At the r2SCAN+rVV10 level, the reaction O-H* + Si2Cl6 → O-Si(SiCl3)Cl2* + HCl (first ligand exchange; SiCl3 = trichlorosilyl) on α-quartz SiO2(0001) with 9.7 geminal silanols per nm² (1.44 nm² cell) (remark: this method missed its lab check on barriers; a higher saddle may lie on the way; the saddle covers only part of the step) shows an activation energy from the adsorbed state of 0.93 eV, a relative energy of the transition state (zero = separated reactants) of 0.39 eV, a reverse reaction barrier relative to the adsorbed product state of 0.95 eV and a ΔE‡_overall, largest rise from any state to a subsequent one, desorption step included of 0.93 eV.